Calculated properties

Task: estimate the B3LYP result for cristobalite-type GaO4P (C222_1, no. 20).
Answer: energy of formation -2.29 eV/atom
In the lab, GaO4P (trigonal, P3121) shows a formation enthalpy of -1413 kJ/mol, or -2.441 eV/atom.

Q: What does r2SCAN+rVV10 give for LaMnC (P4/nmm)?
A: The energy of formation is -0.18 eV/atom.

Task: estimate the DFT (r2SCAN) result for GaYZn (P6_3/mmc, no. 194).
Answer: energy of formation -0.65 eV/atom

Task: estimate the r2SCAN+rVV10 result for La6FeTl2 (C2/m).
Answer: energy of formation -0.24 eV/atom

Q: What does DFT (r2SCAN) give for Co2Ga3Y (Cmcm, no. 63)?
A: The energy of formation is -0.41 eV/atom.

Q: What does DFT (r2SCAN) give for La3RhSn (Pnma, no. 62)?
A: The energy of formation is -0.81 eV/atom.

Q: What does DFT (r2SCAN) give for Ir8Sr3Y (R3m, no. 160)?
A: The energy of formation is -0.46 eV/atom.

Task: estimate the r2SCANh result for LuO4W (P2/c, no. 13).
Answer: energy of formation -2.92 eV/atom